First-principles data

| crystal | symmetry | case | functional | result |
|---|---|---|---|---|
| (10-10) La6In2Al surface | P-62m | 7.3 Å thick | HSE06 | theoretical VBM–CBM gap 0.00 eV |
| Lu2ZrO5 | Cmcm | - | PET-OMat-S (machine-learned potential) | volume 15.0 Å³ per atom |
| Sr2TiPtO6 | I4/m | (100) surface, 8.2 Å film | HSE06 | average nearest-neighbor distance ⟨dNN⟩ 2.012 Å; z_max − z_min of the slab's atomic positions 7.809 Å; minimum distance between any two atoms 1.734 Å |
| La6GeTe5 | C2/m | - | MACE-MPA-0 (machine-learned potential) | lowest optical phonon frequency at Γ (imaginary shown as negative) 52.76 cm^-1 |
| (1 0 0) Sc5CO5 surface | C2/m | 14.2 Å thick | HSEsol | density of electronic states g(E) within roughly 0.2 eV on either side of the Fermi level 0.353 states/eV per atom |
| (1 1 0) Ti2ZnAl surface | P4/mmm | 3.9 Å thick | PBEsol | specific surface energy 1.87 J m-2 |
| (0 0 1) NiCr2S4 surface | C2/m | 15.4 Å thick | PBEsol | work function 5.23 eV |
| HfZrVS6 | P312 | 2D form, N = 2 layers | LDA | magnetic moment per atom 0.11 μB/atom |